Simulation summary

Formula & Case & Theory & Remark & Result \\
\hline
CCF2 adsorbed on Ir(100) & - & rev-vdW-DF2 & - & q$_{ads}$ (Bader) -0.54 e; work function change upon adsorption at one adsorbate per 1.19 nm² 0.10 eV; highest harmonic wavenumber of the adsorbate 1274 1/cm \\
CH$_3$-precovered (6.8 nm⁻²), Al-terminated θ-CuAl$_2$(001) with adsorbed CuI & periodic surface cell of 1.46 square nanometres & rev-vdW-DF2 & the surface itself rearranges; the layer rearranges into a higher form than its reference, and a lower one may exist & q$_{ads}$ (Bader) -0.82 e; adsorption-induced work function change 0.41 eV; highest harmonic wavenumber of the adsorbate 273 1/cm \\
RhCl(PF3)2 adsorbed on the Rh(211) surface precovered with 11.2 × 10^14 B atoms/cm² & 1.78 nm² cell & rev-vdW-DF2 & the surface itself rearranges; a bond is so stretched that an adsorbate may be little more than its pieces; it may split as it lands & q$_{ads}$ (Bader) -0.48 e; adsorption-induced work function change 0.22 eV; highest harmonic wavenumber of the adsorbate 826 1/cm \\
Ti(N(CH3)2)2Cl adsorbed on Si/Ti-terminated C54-TiSi2(131) (axes a < b < c) & - & rev-vdW-DF2 & - & q$_{ads}$ (Bader) -0.10 e; work function change upon adsorption at one adsorbate per 1.11 nm² -0.29 eV; highest harmonic wavenumber of the adsorbate 3018 1/cm \\
Si(ads) on Ru(0001) predosed with Si to 12.6 atoms per nm² & periodic surface cell of 1.59 square nanometres & rev-vdW-DF2 & the layer has a lower arrangement that the search missed; the search may have missed a lower arrangement of the layer & q$_{ads}$ (Bader) 0.17 e; adsorption-induced work function change -0.07 eV; highest harmonic wavenumber of the adsorbate 305 1/cm \\
adsorbed SiH$_2$Br on the silicon-terminated (210) surface of HfSi (indexed with b < c < a) & - & rev-vdW-DF2 & - & q$_{ads}$ (Bader) -0.72 e; work function change upon adsorption at one adsorbate per 1.07 nm² 0.25 eV; highest harmonic wavenumber of the adsorbate 2082 1/cm \\
SiH$_2$CH$_3$/NiSi(111) adsorption system (Ni/Si-terminated, 7.8 Ni/nm² preadsorbed) & periodic surface cell of 1.16 square nanometres & rev-vdW-DF2 & a bond is so stretched that an adsorbate may be little more than its pieces; an adsorbed state may be short-lived & q$_{ads}$ (Bader) 0.17 e; adsorption-induced work function change -0.16 eV; highest harmonic wavenumber of the adsorbate 3018 1/cm \\
SiH3 adsorbed on Mo(110) precovered with 6.2 I per nm² & 1.12 nm² cell & rev-vdW-DF2 & an adsorbed state may be short-lived & q$_{ads}$ (Bader) -0.34 e; adsorption-induced work function change 0.05 eV; highest harmonic wavenumber of the adsorbate 2103 1/cm \\